Computed values

According to r²SCAN+rVV10, LiSrP (space group P6$_{3}$/mmc, no. 194) has a total (electronic + ionic) dielectric constant used for polaron modeling of 19.4.